First-principles data

an O vacancy near the interface of SiO2 on the polar faces of 4H-SiC (model 3), 3.2 Å into the amorphous SiO2 from interface 1, the Si face, (0001), of 4H-SiC against SiO2, at a site bonded to 2 Si / HISS (remark: one site in one model; the same calculation in HSE06 missed its lab check) / (+2/0) charge transition level above the VBM of 4H-SiC: 0.34 eV